First-principles data

Compound & Symmetry & System & Functional & Remark & Result \\
\hline
2H-MoS$_2$ (P63/mmc) doped on the Mo site to Re/(Re + Mo) = 12.5% (2.3×10²¹ cm⁻³) & - & layered bulk, periodic dopants (q = 0), undoped r2SCAN+rVV10 cell, w/o SOC & HSE06 on r²SCAN+rVV10 geometries & not checked against measurements & energy of the conduction valley at K relative to the band edge (undoped host) 0.002 eV \\
N_O at the 180° domain wall on (010) in polar orthorhombic ZrO$_2$ (space group Pca2_1) & - & Pbca-like boundary, tetragonal distortion in antiphase, polar layers in registry, net defect charge -1 e, at reduced coordinates (0.25, 0.25, 0.25) of the nonpolar parent phase, 4-fold O site, one defect every 54 Å² of boundary & HSE06 on r²SCAN+rVV10 geometries & not checked against measurements; uncorrected for its images' field, which can attract the wall & defect binding energy at the domain wall, where positive values favor binding 0.023 eV; defect energy offset between the two domains, magnitude 0.001 eV \\
substitutional Ag on the Ru site at the Σ5(310)[001] symmetric tilt grain boundary of CsCl-type RuAl & - & boundary loaded with 3.55 solute atoms per nm² & DFT-r2SCAN & the solute's site lies off the boundary plane & smallest distance between an silver atom and any aluminum atom 2.44 Å; smallest distance between an silver atom and any ruthenium atom 2.72 Å; nearest-neighbor Ag-Ag distance (shortest) 2.98 Å; net Bader charge of the Ag solute atom -0.52 e; change in grain boundary normal expansion with respect to the clean boundary 0.09 Å \\
clean Si(001)-(2×1) surface & - & band of the rock of CH3 bonded to Si (mixed with the wag of SiH2 bonded to C and Ge; the lower in wavenumber of 2 such; one mode per cell) at the reacting site after the step SiH3CH3(g) → SiH2CH3* + H* (at neighbouring atoms of two dimers in one row (bare Si and bare Ge)), 2.4 nm² per periodic cell & r²SCAN+rVV10 & the product may have lower forms & weight of the assigned motion in the band 55 % \\
amorphous InGaZnO_x (In/Ga/Zn molar ratio 4/2/3) & - & O atom (of a hydroxyl; neighbours Zn at 1.93 Å (which has 4 O), Zn at 2.02 Å (5 O), Zn at 2.38 Å (5 O); H at 0.971 Å; 0.97 Å from the defect) at interstitial H (charge -1; as a hydroxyl; nearest metals Zn at 2.4 Å, Zn at 2.4 Å, Ga at 2.5 Å, Zn at 2.6 Å and Ga at 2.8 Å) & r²SCAN ΔSCF & a learned potential made the glass; it may ionize in a larger cell; metals trap two of the electrons, and in HSE06 such forms are almost never as stable as charge +1; without the cell's charged background, about 0.2 eV higher per unit of positive charge & O 1s core-level shift (CLS) from the mean O binding energy in the pristine film 1.04 eV \\
gas-phase reaction Zn(NMe2)(OH) → Zn(NMe2) + OH & - & - & a collision-limit estimate on ωB97M-V//PBE0-D3(BJ) & not checked against measurements & log₁₀ of the upper-bound high-pressure-limit rate coefficient in s⁻¹ at 200 °C -28.5; log₁₀ of the upper-bound high-pressure-limit rate coefficient in s⁻¹ at 300 °C -20.4; log₁₀ of the upper-bound high-pressure-limit rate coefficient in s⁻¹ at 400 °C -14.7 \\
isolated neutral He–Sr atom pair & - & state: lowest found, energy reference: free atoms & scalar-relativistic LDA & not checked against measurements & interatomic potential at 2.2 Å 0.507 eV; interatomic potential at 2.4 Å 0.346 eV; interatomic potential at 2.6 Å 0.242 eV; interatomic potential at 2.8 Å 0.167 eV; interatomic potential at 3 Å 0.111 eV; interatomic potential at 3.25 Å 0.062 eV \\
monoclinic hafnium dioxide & - & substitutional Ca impurity at the Hf site, spin magnetic moments of 0 and 1 μB in charge states 0 and -1, respectively, metastable in charge state -1 & DD-r²SCAN & one charge is never the lowest (negative U) & mass-weighted lattice relaxation ΔQ between the 0 and -1 charge states 7.18 amu^½ Å; peak atomic displacement for the 0/-1 charge-state pair 1.22 Å \\
H_i in a-In-Ga-Zn-O (In:Ga:Zn = 2:1:3) & - & sample #2 (162 atoms), Fermi level at the CBM, relative to ½H$_2$ & HSE06 (relaxed in HSE06) & a learned potential made the glass; the activation energy is too high, to judge by measurements & formation plus migration energy for long-range diffusion, from the lowest-energy site, charge state +1 -0.03 eV \\
the aqueous cleavage of the Ge-H bond of GeH(GeH3)F-H (a cluster model of germanium) by HF & - & 3 further explicit waters, etchant at 1 mol/L, associative path & ωB97M-V/C-PCM//B3LYP-D4 & this method missed its lab check; ωB97M-V's barriers for Ge and SiGe are far above those from measured etch rates & ΔG‡(25 °C, largest rise from reactants or any earlier minimum) 134.7 kJ mol⁻¹; log10 of the pseudo-first-order Eyring rate constant per bond in s⁻¹ at 25 °C and 1 mol/L etchant -10.8 \\
amorphous SiO2 with 4.1 OH per nm² & - & reaction Ru(C6H6)(chd) → Ru(C6H6)* + chd (with further changes of bonds; Ru(C6H6)(chd) = (benzene)(1,3-cyclohexadiene)ruthenium), 1.45 nm² cell & r²SCAN+rVV10 & not checked against measurements; one patch of a glass that a learned potential made; the slab has a lower form & E(separated products) − E(separated reactants), with the surface annealed 1.05 eV \\
reaction ring-C6* → chain-C6* on Ru/Si-terminated CsCl-type RuSi(110) & - & chain-C6: a chain of bare carbon atoms, ring-C6: a ring of bare carbon atoms & optB88-vdW//rev-vdW-DF2 & the same calculation in rev-vdW-DF2 missed its lab check; the surface itself rearranges & energy barrier for the surface reaction from the adsorbed initial state 1.90 eV \\
adsorbed CH$_2$CC on ε-TaN(10$\bar{1}$1) (N termination) & - & - & rev-vdW-DF2 & - & smallest bond length between C of the adsorbate and Ta of the surface 2.08 Å; longest intra-adsorbate C-C bond length 1.43 Å; intramolecular C–H bond length of the adsorbed species 1.10 Å \\
gaseous TaF5(thf)⁺ & - & doublet, in loosely held pieces, cation of: pentafluoro(tetrahydrofuran)tantalum & ωB97X-D3(BJ) & - & Hirshfeld charge q(Ta) 1.06 e; Hirshfeld q$_{min}$(F) -0.25 e; highest Hirshfeld charge on any F atom -0.17 e; Hirshfeld ρ$_s$(Ta) 0.00; Hirshfeld spin population per F atom 0.00 \\
gaseous GeH2(NH2) & - & name: amidodihydridogermanium & ωB97X-D3(BJ) & - & Hirshfeld charge q(Ge) 0.21 e; Hirshfeld partial charge of each terminal H ligand at the Ge center -0.06 e; Hirshfeld charge on the NH2 ligand -0.09 e; Hirshfeld ρ$_s$(Ge) 0.69; spin population (Hirshfeld) of each terminal hydrogen attached to the central germanium 0.07; Hirshfeld N$_α$ − N$_β$ for the amido ligand 0.17 \\
amorphous InGaZnO_x (In/Ga/Zn molar ratio 4/1/1) & - & O atom (bonded to 2 In, 1 Ga and 1 Zn at 2.12 to 2.20 Å), pristine, quenched model 2 & LAK on r²SCAN geometries & such values missed their lab check; a learned potential made the glass; the sign means little, as η is near 1 & C_Q(¹⁷O) -1.53 MHz \\
IrO$_2$* → IrO* + O* on Ir(211) & - & - & rev-vdW-DF2 & this method missed its lab check & energy barrier for the surface reaction from the adsorbed initial state 0.36 eV \\
hydroxylated β-Ga$_2$O$_3$ substrate, (010) face, OH site density 5.8 nm^-2 (terminal) and 5.8 nm^-2 (bridging) & - & reaction O-H* + ZnMe2 → O-ZnMe* + CH4 (first ligand exchange), in-plane supercell area 1.37 nm² & HSE06-D3(BJ)//r²SCAN+rVV10 & r2SCAN+rVV10 missed its lab check on barriers & energy barrier measured from the adsorbed state 0.38 eV; transition-state energy relative to the separated reactants -0.36 eV; activation energy of the reverse reaction starting from the adsorbed products 1.74 eV; overall barrier height, largest energy difference between any state and a later, higher one, counting desorption 0.38 eV \\
isolated neutral Kr–Ir atom pair & - & state: lowest found, energy reference: free atoms & scalar-relativistic MP2 & not checked against measurements; lacks spin-orbit coupling, which matters here & interatomic potential at 1.1 Å 142.4 eV; interatomic potential at 1.2 Å 90.05 eV; interatomic potential at 1.3 Å 57.35 eV; interatomic potential at 1.4 Å 36.59 eV; interatomic potential at 1.5 Å 23.28 eV; interatomic potential at 1.6 Å 14.73 eV \\
an antiparallel bilayer of HfS2 in AbC AcB stacking & - & at -4% biaxial strain, sites lettered from the bottom, anions in capitals & DFT (LDA) & not checked against measurements & interlayer separation measured between the facing planes of atoms 2.860 Å; change in electrostatic potential from the bottom vacuum to the top vacuum 122.3 mV; ω$_{shear}$ (rigid layers) 13.3 cm-1; interlayer breathing frequency ω$_{LB}$ in the rigid-layer model 34.0 cm-1; difference in mean electrostatic potential at the atomic sites (upper layer minus lower) 102.9 mV \\
wurtzite GaN co-doped with Mg (8.33% of cation sites) and Si (8.33% of cation sites) & - & σ = 0, Ga$_{40}$Mg$_4$Si$_4$N$_{48}$ SQS (one configuration), homogeneous P reversal, wurtzite → h-BN-like → inverted wurtzite & HSE06 on r²SCAN+rVV10 geometries & - & calculated electronic band gap (at the transition state) 2.8 eV \\
the product complex of the gas-phase ligand exchange Al(N(CH3)2)3 + Al(CH3)3 → Al(N(CH3)2)2(CH3) + Al(N(CH3)2)(CH3)2 & - & singlet & ωB97X-D3(BJ) & - & Al-N internuclear distance for the bond broken in going from reactants to products 1.97 Å; MBO(Al–N) for the bond broken during the reaction 0.64; Al-C internuclear distance for the bond broken in going from reactants to products 3.87 Å; MBO(Al–C) for the bond broken during the reaction 0.00; aluminum–carbon distance for the bond that the reaction forms 1.96 Å; Mayer bond order of the Al–C bond formed in the reaction 1.22 \\
the gas-phase reaction GaCl2(NC4H8) → GaCl2 + NC4H8 & - & NC4H8: pyrrolidino & a collision-limit estimate on ωB97M-V//PBE0-D3(BJ) & not checked against measurements & log₁₀ of the upper-bound high-pressure-limit rate coefficient in s⁻¹ at 200 °C -13.4; log₁₀ of the upper-bound high-pressure-limit rate coefficient in s⁻¹ at 300 °C -7.6; log₁₀ of the upper-bound high-pressure-limit rate coefficient in s⁻¹ at 400 °C -3.5 \\
rutile TiO$_2$ supercell (8 formula units) with 1 In and 1 Ta substituting for Ti atoms & - & energetically preferred among sampled configurations, mechanically free, P1 structure & HSE06 on r²SCAN+rVV10 geometries & not checked against measurements; functionals give different space groups & calculated electronic band gap 3.6 eV \\
the product complex of the gas-phase ligand exchange Al(CH3CH(CH3)O)(CH3)2 + Zn(C2H5)2 → Al(CH3CH(CH3)O)(C2H5)(CH3) + Zn(C2H5)(CH3) & - & singlet & ωB97M-V//ωB97X-D3(BJ) & not checked against measurements & H(298 K) − ΣH(free reactants, 298 K) -89.3 kJ mol⁻¹ \\
Mo(110) with 0.9 I/nm² on the terrace & - & etch step *Mo + *I → MoI(g) (the Mo is an adatom, and takes I from the terrace), 1.12 nm² slab cell & r²SCAN+rVV10 & not checked against measurements & reaction energy to the adsorbed products, before desorption 0.15 eV \\
hafnium zirconate & Pc, No. 7 & substitutional W impurity at the Hf site, overall spin moment 1 μB when the defect charge is -3, 0 μB when it is -4 & DFT-HSE06 & such values missed their lab check & structural relaxation energy of the q = -3 state from the atomic positions of the q = -4 state 1.18 eV; S (q = -3, from the q = -4 geometry) 54; effective harmonic phonon energy of the q = -3 potential energy curve in the -3/-4 configuration coordinate diagram 17 meV; structural relaxation energy of the q = -4 state from the atomic positions of the q = -3 state 0.82 eV; S (q = -4, from the q = -3 geometry) 39; effective harmonic phonon energy of the q = -4 potential energy curve in the -3/-4 configuration coordinate diagram 15 meV \\
(100) face of bare copper & - & ordered monolayer of the thiol C12H10S (R-SH → RS* + ½ H2, R = biphenyl-4-yl), Γ = 3.94 molecules nm⁻², 2/cell & r²SCAN+rVV10 on rev-vdW-DF2 geometries & this kind of calculation missed its lab check; without the metal adatoms that real thiolates bind; such changes were mostly too negative & ΔWF upon coating -1.37 eV \\
oxygen vacancy with incorporated nitrogen near the interface between amorphous Al$_2$O$_3$ and the amorphous InGaZnO$_4$ beneath it & - & a-Al$_2$O$_3$ side of interface 2, d = 2.0 Å & DFT-r2SCAN & one site in one model; shallow levels aren't counted; its depth differs with its charge & equilibrium trap charge state with E$_F$ at E$_v$ of a-InGaZnO$_4$ 2 e; charge state of lowest formation energy at the conduction band minimum of amorphous InGaZnO$_4$ 0.00 e \\
CHC(C)O(ads) on O-precovered Rh(211) with an O areal density of 5.6 × 10^14 cm⁻² & - & slab cell with a surface area of 1.07 nm² & optB88-vdW//rev-vdW-DF2 & the same calculation in rev-vdW-DF2 missed its lab check on clean surfaces; the search may have missed a lower arrangement of the layer & formation energy referenced to gas-phase CH$_4$, H$_2$O and H$_2$ 4.34 eV; adsorption energy relative to that on the clean surface (positive = destabilized) 0.85 eV \\
the gas-phase protolysis MoOF4 + HI → MoOF3I + HF & - & - & CCSD(T)//ωB97X-D3(BJ) & the same calculation in ωB97M-V missed its lab check on transition metals' reaction enthalpies & ΔH of reaction at 298 K 15.3 kJ mol⁻¹ \\
amorphous InGaZnO$_4$ with a surface OH density of 6.9 nm⁻² & - & N atom (bonded to 2 C and Si) of intact adsorbed SiH(NMe2)3, coverage 0.86 × 10¹⁴ cm⁻² & r²SCAN+rVV10 & one small patch, and a learned potential made the glass; the surface is metastable, as it has a lower form; at best metastable, as a reacted form is lower & N–C bond length 1.44 Å; N–Si bond length 1.78 Å; height relative to the topmost heavy atom of the surface before adsorption 1.9 Å \\